{"compound": "SiC", "space_group": "P63mc", "system": "interstitial He at the quadruple Shockley stacking fault (4,4) on (0001), 4H polytype, Zhdanov numbers counted towards the Si face, charge 0", "method": "r2SCAN (VASP)", "remark": "not checked against measurements", "segregation energy at the most favorable site in or next to the fault (negative if bound) [eV]": -0.004}
{"compound": "gallium nitride", "space_group": "#186", "system": "Sb on Ga's site at the inversion domain boundary of the type IDB* on (10-10), charge 0", "method": "r2SCAN", "remark": "not checked against measurements", "segregation energy at the site closest to the fault plane (negative = bound) [eV]": -0.468}
{"compound": "ruthenium", "space_group": "#194", "system": "Cd on Ru's site at the top of the slip by 1/3[1-100] on (0001)", "method": "RPBE on r2SCAN geometries", "remark": "not checked against measurements; the reference site may not be converged", "segregation energy at the site closest to the fault plane (negative = bound) [eV]": -0.815}